First-principles data

1. alpha-quartz silicon dioxide (P3221), Fe_i center, net spin 3 μB at charge -1 and 2 μB at charge -2, in a metastable form at charge -1: HISS (remark: this method missed its lab check) double acceptor level (1−/2−) above Ev 7.46 eV, double acceptor level (1−/2−) below Ec 1.52 eV
2. wurtzite ZnO with Ca on 4.17% of the cation sites, stress-free, one quasi-random Zn46Ca2O48 cell, single domain: PBEsol (remark: not checked against measurements) e33 piezoelectric coefficient 1.29 C/m2, e31 piezoelectric coefficient -0.63 C/m2, e15 piezoelectric coefficient -0.48 C/m2, e31,f -1.33 C/m2
3. bare NiSi(010), in the setting Pnma, whose b is the shortest axis, C atom (in CH3In; bonded to 3 H and In) of reacted InMe3 (split into CH3In (on Ni and Si) and 2 × CH3 (on Si)), coverage 0.89 per nm²: RPBE ΔSCF on r²SCAN+rVV10 geometries (remark: its lab check passed, but had no case like this; the thin slab distorts; the surface is metastable, as it has a lower form; other products may be lower) C 1s XPS peak position on a Fermi-referenced binding-energy scale calibrated with one measured line 283.70 eV
4. Si2N2O in non-crystalline form, reaction Si-O + H2 → Si-H + H-O of one molecule with one Si-O bond, at one 1.64 Å bond picked as typical, with the attacked Si bonded to 1 O and 3 N, and the leaving O to 2 Si at an angle of 157° to the bond, before the molecule comes: r²SCAN+rVV10 (remark: a learned potential made the glass) net charge on the attacked Si by Bader partitioning 3.13 e, Bader charge of the leaving oxygen -1.64 e
5. Mo(NH3)F2* decomposition to Mo(NH3)F* + F* over Mo/N-terminated β-Mo2N(001): optB88-vdW//rev-vdW-DF2 (remark: the same calculation in rev-vdW-DF2 missed its lab check) transition-state energy relative to the adsorbed reactant 0.83 eV
6. WF2(ads) on W(110): r²SCAN+rVV10//rev-vdW-DF2 (remark: the same calculation in rev-vdW-DF2 missed its lab check) formation energy referenced to solid W and gas-phase HF and H2 -2.19 eV
7. gas-phase reaction TiBr4 + H2 → TiHBr3 + HBr: CCSD(T)//PBE0-D3(BJ) (remark: not checked against measurements) ΔH_298K for the reaction 168.9 kJ mol⁻¹
8. gas-phase reaction Sc(iPr)Cl2 → ScCl2 + iPr: PBE0-D3(BJ) reactant Sc-C distance to the leaving group 2.122 angstrom, sum of Wiberg-Mayer bond orders to the leaving ligand 0.78, relaxed stretching force constant of the bond being broken 190 N/m, atoms-in-molecules (AIM) charge on the leaving ligand in the reactant -0.47 e, electronic dissociation energy to unrelaxed fragments 290 kJ mol⁻¹
9. dissociative electron attachment to gas-phase NOI yielding NO⁻ + I: B2GP-PLYP-D3(BJ)//ωB97X-D3(BJ) (remark: not checked against measurements) thermodynamic threshold (T = 0 K) 0.50 eV
10. CoSi2 (Fm-3m), dissolved Mn, rich limits set by the pure elements or spontaneous vacancies, ignoring other compounds: r2SCAN (remark: not checked against measurements) activation energy for interstitial diffusion at equilibrium under Co-rich conditions, referenced to the most stable site 2.88 eV, activation energy for interstitial diffusion at equilibrium under Si-rich conditions, referenced to the most stable site 2.88 eV
11. wurtzite-structure AlN containing 25 at.% magnesium and 12.5 at.% tantalum relative to total cations, (0001) film at -1% biaxial strain, one quasi-random Al30Mg12Ta6N48 cell, lowest unconstrained path found for polarization reversal in 48 formula units: LDA (remark: not checked against measurements) polarization switching barrier 64.4 meV per formula unit
12. amorphous InGaZnO4 of low density (5.53 g/cm³), O atom (bonded to 2 Ga and 1 Zn; 2.88 Å from the defect) at an O vacancy (charge 0; the missing O was bonded to 3 In and 1 Ga; nearest metals In at 2.2 Å, Ga at 2.2 Å, In at 2.4 Å, In at 2.8 Å and In at 3.0 Å): r2SCAN (remark: such values missed their lab check; a learned potential made the glass) ¹⁷O quadrupolar coupling constant C_Q 4.77 MHz, ηQ 0.36
13. gas-phase silyl group transfer between NbBr5 and SiH4 producing Nb(SiH3)Br4 and HBr: transition-state theory with Eckart tunneling on PBE0-D3(BJ)//ωB97X-D3(BJ) (remark: not checked against measurements) log10 of the high-pressure-limit rate constant (cm³ molecule⁻¹ s⁻¹) at 100 °C -27.0, log10 of the high-pressure-limit rate constant (cm³ molecule⁻¹ s⁻¹) at 200 °C -24.0, log10 of the high-pressure-limit rate constant (cm³ molecule⁻¹ s⁻¹) at 300 °C -22.1, log10 of the high-pressure-limit rate constant (cm³ molecule⁻¹ s⁻¹) at 400 °C -20.6
14. (33-62) twin boundary in MoP with the WC structure: r2SCAN (remark: not checked against measurements) ideal work of separation referenced to relaxed pristine surfaces 3.19 J m⁻², energy per unit area to cleave the defect-free crystal along the boundary planes 5.00 J m⁻²
15. formation of Si(OH)3(OC(O)(CH3)) and NH3 from CH3COOH and Si(OH)3(NH2) in water, undissociated molecules at 1 mol/L in pure water, no explicit solvent: r²SCAN-D4/SMD//B3LYP-D4 (remark: checked against only a few measurements) ΔG_rxn at 25 °C -22.6 kJ mol⁻¹
16. pristine ruthenium (0001) substrate, surface Ru atom (bonded to H and 9 Ru; level with the adsorbate-free surface's top heavy atom; one of 6 alike) beside the adsorbed product of the step H2 → H* + H* (H2 dissociates at a bond to H), coverage 0.99 per nm²: r²SCAN ΔSCF on r²SCAN+rVV10 geometries (remark: the product may have lower forms) Ru 3d5/2 XPS peak position on a Fermi-referenced binding-energy scale calibrated with one measured line 279.68 eV, XPS chemical shift of Ru 3d5/2 from the substrate component -0.32 eV, initial-state contribution to the substrate-referenced ruthenium 3d5/2 binding-energy shift -0.24 eV, screening component of the substrate-referenced ruthenium 3d5/2 binding-energy shift -0.08 eV
17. (La, Al) co-substituted perovskite SrTiO3 (1 La on Sr sites and 1 Al on Ti sites per 4 formula units), lowest arrangement found, (001) film at -3% biaxial strain, space group P2: r²SCAN+rVV10 (remark: not checked against measurements; for one orientation of the dopants) mean distance between strontium and its coordinating neighbours 2.662 angstrom, shortest bond distance involving strontium 2.555 angstrom, effective number of nearest neighbors around Sr 10.8, largest Sr displacement magnitude u_max from ideal positions 0.10 angstrom, mean distance between lanthanum and its coordinating neighbours 2.624 angstrom, shortest bond distance involving lanthanum 2.509 angstrom
18. gas-phase reaction Ga(NH2)3 → Ga(NH2)2 + NH2: a collision-limit estimate on r²SCAN-D4//PBE0-D3(BJ) (remark: not checked against measurements) maximum possible log10 k∞ at 200 °C, k∞ in s⁻¹ -19.7, maximum possible log10 k∞ at 300 °C, k∞ in s⁻¹ -13.1, maximum possible log10 k∞ at 400 °C, k∞ in s⁻¹ -8.4
19. hydrogen-covered germanium (110) surface, reaction BH3(g) + H* → BH2* + H2(g) (exchange with a surface group; the two bonds swap partners) at a surface Ge atom, 1.36 nm² cell: r²SCAN+rVV10 (remark: not checked against measurements) ΔE_rxn from the separated reactants to the separated products -0.11 eV
20. pyridine adsorbed on bare bixbyite In2O3(111), coverage 0.56 per nm², intact: r²SCAN+rVV10 in VASP ΔE_ads (negative means binding) -1.41 eV
21. gas-phase silyl group transfer between ScBr3 and Si2H6 producing Sc(SiH3)Br2 and SiH3Br: transition-state theory with Eckart tunneling on CCSD(T)//ωB97X-D3(BJ) (remark: not checked against measurements; its basis overbinds saddles with such heavy atoms, so the barrier is probably too low) log10 of the high-pressure-limit rate constant (cm³ molecule⁻¹ s⁻¹) at 100 °C -28.5, log10 of the high-pressure-limit rate constant (cm³ molecule⁻¹ s⁻¹) at 200 °C -25.3, log10 of the high-pressure-limit rate constant (cm³ molecule⁻¹ s⁻¹) at 300 °C -23.4, log10 of the high-pressure-limit rate constant (cm³ molecule⁻¹ s⁻¹) at 400 °C -22.0
22. polar o-HfO2 with 37.5% of the cations replaced by Ce, stress-free, one quasi-random Hf20Ce12O64 cell: r²SCAN+rVV10 (remark: not checked against measurements; the polar phase is strongly distorted) K_VRH 186 GPa, GH 83 GPa
23. SiCl(CH3)3(ads) on Ni(111): detailed balance with unit sticking on optB88-vdW//rev-vdW-DF2 (remark: the same calculation in rev-vdW-DF2 missed its lab check on binding energies) desorption rate constant at 200 °C, log10(k/s⁻¹) 9.2, desorption rate constant at 300 °C, log10(k/s⁻¹) 10.3, desorption rate constant at 400 °C, log10(k/s⁻¹) 11.0
24. non-crystalline HfO2 carrying 6.7 OH per nm² of surface, C atom (bonded to 3 H and Al; C-Al 1.96 Å) of intact adsorbed AlMe2Cl, coverage 0.84 per nm²: r²SCAN on r²SCAN+rVV10 geometries (remark: one small patch, and a learned potential made the glass) ground-state q_Bader(C) -0.67 e, Bader charge on C in the core-hole state, including the charge of the hole -1.33 e, core-hole-induced increase in the adsorbate's Bader electron count (overestimates CT) 0.08
25. O dangling bond backed by a single Al near the interface of amorphous Al2O3 deposited on monolayer MoS2, 0.3 Å into the amorphous Al2O3 from interface 2: HISS (remark: one site in one model; a metastable level in HSE06; a nearby site is lower; a lower state of another sort isn't counted; includes a wider rearrangement of the stack; the carrier is trapped on other atoms nearby; not converged with the cell's size; the same calculation in HSE06 missed its lab check) (0/-1) charge transition level above the VBM of monolayer MoS2 1.52 eV
26. Si(100)-(2×1), with one H on each dimer atom, Ta atom (bonded to H and 5 Cl) of intact adsorbed TaCl5, coverage 0.85 per nm²: PBEsol ΔSCF on r²SCAN+rVV10 geometries (remark: its lab check passed, but had no case like this; its calibration, in a metal, may not carry over; less sure, as electrons probably drifted into a level that the hole pulls down; less sure for a transition metal in a compound) Ta 4f7/2 binding energy (referenced to the vacuum level of the adsorbate-free surface, calibrated to one measured line) 30.97 eV
27. scandium trialuminide (Pm-3m), Ti_Sc center, rich limits set by the pure elements or spontaneous vacancies, ignoring other compounds: optB86b-vdW on r²SCAN geometries (remark: not checked against measurements) Ti impurity formation energy in the Al-rich limit, referenced to bulk Ti -1.48 eV, Ti impurity formation energy in the Sc-rich limit, referenced to bulk Ti 0.44 eV
28. 4H-silicon carbide, Mo_Si center, 4H polytype, quasi-cubic (k) Si site, charge +2, no free-carrier scattering, 1e20 defects/cm³, averaged over directions: HSE06 (partly with r²SCAN force constants) + T-matrix and Boltzmann transport (remark: the same calculation in r2SCAN missed its lab check on dopants that give free carriers; the defect's scattering is probably a little low; from a small supercell, whose images affect the defect strongly) lattice thermal conductivity κL at 300 K including only the force-constant perturbation of the defect 301 W/mK
29. zirconium tetraiodide (C2/c): optB88-vdW//rev-vdW-DF2 (remark: has imaginary modes; on a k-mesh that can miss the band edges) computed band gap Eg 1.69 eV
30. ScRh3 (Pm-3m): r²SCAN + Boltzmann transport (remark: this method missed its lab check) electron mean free path λ at 295 K, from the ρλ product and the phonon-limited resistivity 5.30 nm, current-weighted electron MFP at 295 K 6.69 nm
31. Cu (Fm-3m), N-O pair (interstitial N and interstitial O), 108-site supercell, 2.67 Å apart, sharing 2 host neighbours, N beside 6 Cu, O beside 6 Cu: RPBE on rescaled r²SCAN geometries (remark: not checked against measurements) binding energy Eb (positive values indicate an attractive interaction) 0.023 eV
32. gaseous GaCl3(NMe3), name: trichloro(trimethylamine)gallium: ωB97M-V//ωB97X-D3(BJ) Cl 3p contribution to the hole orbital after ionisation without geometry relaxation 99 %, √⟨r²⟩ of the orbital emptied upon vertical ionization 2.4 angstrom